DFT results

When an O atom (bonded to 4 Hf at 2.08 to 2.41 Å; 4.6 Å from the defect's centre; 5.2 Å into the amorphous HfO2 from the other interface) at an O vacancy (charge +2; 4.2 Å into the amorphous HfO2 from the interface) in a stack of amorphous HfO2 on monolayer WS2 is calculated with HSE06 ΔSCF on HSE06+D3(BJ) geometries (remark: atoms' shifts narrowly missed their lab check; one small model of the interface), the O 1s CLS vs. mean BE inside defect-free a-HfO2 is 0.79 eV.
When interstitial Pd in corundum-type Ga2O3 is calculated with DD-RSH-CAM (remark: a lower state may be missing; less sure for a partly filled d or f shell; the host's gap may be too wide; the guest may have taken a host atom's site; this method missed its lab check), the E(+4/+3) - E_VBM is 2.26 eV and the E_CBM - E(+4/+3) is 3.64 eV.
We ran HSE06 ΔSCF on r2SCAN+rVV10 geometries on a C atom (bonded to H and 2 C; one of 4 alike) of intact adsorbed benzotriazole on fluorinated monoclinic HfO2(-111), with 18.3 F per nm² (coverage 0.76 per nm²) (remark: its lab check passed, but had no case like this; the surface is metastable, as it has a lower form; a bond of the surface opens) and found that its C 1s core-level binding energy (CLBE, from the surface's pre-adsorption vacuum level, aligned to one measured peak) is 291.75 eV.
When rock-salt SrO with 1 Ba for Sr in 16 formula units (stress-free, space group Im-3m, pseudocubic axes a ≤ b ≤ c, single domain at 0 K and fixed strain) is calculated with DFT-PBEsol (remark: the same calculation in r2SCAN+rVV10 missed its lab check), the orientationally averaged static dielectric constant is 21.7, the static κ along the a axis is 21.7, the static dielectric tensor component εbb is 21.7 and the static permittivity εc is 21.7.
We ran DFT-r2SCAN on an In atom (with a share of the trapped electrons; neighbours O at 2.09, 2.15, 2.21 and 2.22 Å; nearest metal Ga at 2.62 Å; 3.38 Å from the defect) at an O vacancy holding one H (charge -1; as H on metal; the missing O was bonded to 2 In and 1 Ga; nearest metals In at 1.9 Å, In at 2.0 Å, Ga at 2.8 Å, In at 3.4 Å and In at 3.4 Å) in amorphous indium gallium oxide with an atomic In:Ga ratio of 2:1 (remark: not checked against measurements; a learned potential made the glass; it may ionize in a larger cell; metals trap two of the electrons, and in HSE06 such forms are almost never as stable as charge +1; includes a lasting rearrangement of the glass; without the cell's charged background, about 0.2 eV higher per unit of positive charge; with the core hole its sign may differ) and found that its In 1s BE shift (initial state only) vs. mean In BE of the defect-free film is -0.28 eV and its initial-state In 1s core-level binding energy shift relative to the same atom in the defect-free structure is -0.29 eV.
When a Zn atom (neighbours O at 2.00, 2.02, 2.04 and 2.17 Å; H at 1.67 Å; nearest metal Ga at 2.89 Å; 1.67 Å from the defect) at interstitial H (charge -1; as H on metal; nearest metals Zn at 1.7 Å, In at 1.8 Å, Ga at 2.8 Å, Ga at 2.9 Å and Ga at 3.4 Å) in amorphous In-Ga-Zn oxide (In:Ga:Zn = 1:4:1) is calculated with LAK ΔSCF on r2SCAN geometries (remark: not checked against measurements; a learned potential made the glass; usually not the lowest form at this charge; without the cell's charged background, about 0.2 eV higher per unit of positive charge), the Zn 2p chemical shift in binding energy, referenced to the average of all Zn sites in the defect-free film is -0.33 eV.
We ran HSE06 ΔSCF on r2SCAN+rVV10 geometries on a surface N atom (bonded to 2 Si, and to Ga of the adsorbate; 0.2 Å below the adsorbate-free surface's top heavy atom) beside intact adsorbed GaEt3 on bare (0001)-oriented β-Si3N4 surface (coverage 0.67 per nm²) (remark: its lab check passed, but had no case like this; the surface is metastable, as it has a lower form; partly dissociated, with a bond stretched by over 18%; at best metastable, as a reacted form is lower) and found that its N 1s core-level binding energy (CLBE, from the surface's pre-adsorption vacuum level, aligned to one measured peak) is 403.01 eV and its N 1s chemical shift referenced to the substrate's own N 1s line is 0.35 eV.
We ran r2SCAN+rVV10 on layered hexagonal phase of ZnO containing sodium at 25% and aluminum at 25% of the cation sites, constrained to stay flat (stress-free, one quasi-random Zn24Na12Al12O48 cell) and found that its effective coordination number (ECN) of O is 3.7 and its d_mean(O), bond length is 1.962 Å.
We ran rev-vdW-DF2 on the reaction WO2Cl2* → WOCl2* + O* on Si-terminated tetragonal WSi2(112) precovered with 5.6 I per nm² (1.24 nm² cell) (remark: this method missed its lab check on clean surfaces' barriers; the surface itself rearranges; the layer rearranges into a lower form than its reference; an adsorbed state may be short-lived; counts from the reactant's rearranged layer; the top may be too high, as its layer is in a higher form than the reactant's; may include a further rebuilding of the surface) and found that its forward activation barrier from the adsorbed reactant is 0.73 eV.
When a pair made of Te on a lattice site and interstitial F in Si-I (charge 0, spin 1/2, about C3v symmetry, nucleus: Si with 3 Si at 2.34 Å and 1 Te at 2.61 Å, with the most spin, mean of 3 alike) is calculated with PBEsol on HSE06 geometries (remark: the cell is far too small for this state; sensitive to the k-mesh; the isotropic part lacks core polarization), the isotropic HFCC of ²⁹Si is -5.12 MHz and the axial spin-dipolar term b of the ²⁹Si A-tensor (A∥ = a_iso + 2b) is -5.01 MHz.
We ran harmonic transition-state theory on rev-vdW-DF2 on the reaction Ta(NH)I3* → Ta(HI)NI2* on N-terminated ε-TaN(10-11) (remark: this method missed its lab check on barriers; a pose with a barely broken bond is lower; the path's real top is probably higher; only an estimate, as no saddle converged) and found that its log10 of the forward rate constant in s⁻¹ at 200 °C is 7.2, its log10 of the forward rate constant in s⁻¹ at 300 °C is 8.3 and its log10 of the forward rate constant in s⁻¹ at 400 °C is 9.1.
When a pair made of Al-site Si and interstitial H in alpha-Al2O3 (space group R-3c, No. 167) (net spin 1 μB at charge +1 and 0 μB at charge 0, in a metastable form at charge 0) is calculated with DFT-HSE06 (remark: one charge is never the lowest (negative U)), the E(+1/0) - E_VBM is 4.49 eV and the donor ionization energy (+1/0) is 3.62 eV.
When Mg-site Re in ordered Mg0.125Zn0.875Se (space group F-43m, No. 216) (an ordered alloy) is calculated with DD-RSH-CAM, the emission linewidth at 300 K for electron capture by the +2 charge state is 0.28 eV.
When an O atom (bonded to C and Ru, and to Ru of the surface; O-C 1.39 Å, O-Ru 2.08 Å, O-surface Ru 2.04 Å) of intact adsorbed Ru(acac)3 on bare Ru(0001) (coverage 0.63 per nm²) is calculated with r2SCAN+rVV10 (remark: partly dissociated, with a bond stretched by over 18%), the vertical position with respect to the top non-H surface atom prior to adsorption is 2.0 Å.
We ran RPBE//rev-vdW-DF2 on transfer of H from adsorbed Mo(N(CH3)2)4 to the surface, giving Mo(CH3NCH2)(N(CH3)2)3* and H*, on Mo(321) carrying 10.8 NH per nm² (1.67 nm² cell) (remark: the clean surface was searched harder than the layer; it binds differently on the clean surface) and found that its change in apparent activation energy relative to the clean surface, both measured from the gas phase is 2.17 eV.
We ran r2SCAN with semicore states on an O atom (bonded to 2 In and 1 Ga at 1.81 to 2.14 Å) in amorphous InGaZnO_x (In/Ga/Zn molar ratio 3/2/1) (defect-free, quenched sample 7) (remark: such values missed their lab check; a learned potential made the glass) and found that its ¹⁷O C_Q is 5.21 MHz.
We ran ωB97M-V/SMD//B3LYP-D4 on the transition state for hydrolytic cleavage of the In-N bond of the In(OH)2(H2O)-NHIn(OH)2(H2O) cluster of InN under acid attack by H3O⁺ in water (3 further explicit waters, etchant at 1 mol/L, hydrolysis; at this point: In-N breaks and H transfer) and found that its Wiberg bond index (WBI) for the In-N bond to the departing group is 0.11, its IAO-derived charge of the indium center is 1.59 e and its charge of the departing N atom in the intrinsic atomic orbital basis is -1.02 e.
When Br on As's site in zinc-blende InAs (space group F-43m) (charge +2, no free-carrier scattering, 1e20 defects/cm³) is calculated with r2SCAN + T-matrix and Boltzmann transport (remark: this method missed its lab check on dopants that give free carriers; the defect's scattering is probably a little low; the host's gap nearly or wholly closes in this functional), the average inverse relaxation time for phonon-defect scattering at 0.5 THz (force-constant change ΔK only) is 0.17 ns⁻¹, the average inverse relaxation time for phonon-defect scattering at 1 THz (force-constant change ΔK only) is 6.6 ns⁻¹, the average inverse relaxation time for phonon-defect scattering at 1.5 THz (force-constant change ΔK only) is 39 ns⁻¹ and the average inverse relaxation time for phonon-defect scattering at 2 THz (force-constant change ΔK only) is 32 ns⁻¹.
When Nb3B4 (space group Immm, No. 71) is calculated with r2SCAN + spin-orbit coupling (remark: not checked against measurements), the ħ²ω_p² (Drude, E ∥ a) is 39.3 eV², the (ħω_p,b)² is 32.0 eV² and the c-axis Drude plasma energy squared is 29.1 eV².
When a pair made of Si-site vanadium and interstitial F in 4H-SiC (4H polytype, charge -2, spin 1, on the hexagonal site of Si, about Cs symmetry, nucleus: Si with 4 C at 1.82 to 1.90 Å, 3.11 Å from the atom with the most spin, mean of 2 alike) is calculated with DD-PBE0 on HSE06 geometries, the site spin magnetisation (Voronoi-cell integration) is 0.006 electrons.
When the reaction Si2H6* → SiH3SiH2* + H* on Ni/Si-terminated NiSi(111) precovered with 1.9 (Cp) per nm² (1.54 nm² cell) is calculated with rev-vdW-DF2 (remark: not checked against measurements), the ΔEr (each adsorbed species calculated separately) is -1.29 eV.
When InGaZnO4 (space group R3m) doped with 1.4×10²¹ cm⁻³ P on 11.1% of the Zn sites (crystal with Ga and Zn in separate layers, periodic array of neutral dopants, at the undoped r2SCAN lattice, site symmetry m, no spin-orbit coupling) is calculated with HSE06 on r2SCAN geometries (remark: not checked against measurements; the host is distorted throughout the cell; another form is close in energy, and other methods may prefer it), the CBM energy of the doped crystal relative to the pristine CBM, after alignment at the host cores is 0.107 eV, the Bloch character retained by the conduction band edge is 74 % and the atom-projected weight of P at the conduction band edge EC is 7.8 %.
When amorphous Ru50Zr50 with one Ru atom replaced by Hf (mean over sites) is calculated with PBEsol on r2SCAN geometries (remark: not checked against measurements; a learned potential made the glass), the formation energy of the substitutional atom, bulk Hf and Ru references is 0.66 eV.
When SiClI3 adsorbed on Co/Si-terminated CoSi2(110) is calculated with optB88-vdW//rev-vdW-DF2 (remark: the same calculation in rev-vdW-DF2 missed its lab check on binding energies), the ΔG of adsorption at 200 °C and a pressure of 10 Pa, harmonic adsorbate model is 0.14 eV, the ΔG of adsorption at 300 °C and a pressure of 10 Pa, harmonic adsorbate model is 0.41 eV and the ΔG of adsorption at 400 °C and a pressure of 10 Pa, harmonic adsorbate model is 0.67 eV.